DFT results

With r2SCAN+rVV10, we obtain for a surface Pt atom (bonded to 9 Pt, and to Ru of the adsorbate; level with the adsorbate-free surface's top heavy atom; one of 2 alike) beside the adsorbed product of the step RuCp2 → Ru(C5H5)* + C5H5* on clean Pt(111) surface (surface concentration Γ = 0.94 nm⁻²) (remark: the program warned about the relaxation's electronic state; the product may have lower forms) a minimum Pt–Pt bond length of 2.65 angstrom, a longest Pt–Pt bond length of 3.13 angstrom and a platinum–ruthenium bond distance to the adsorbate of 2.48 angstrom.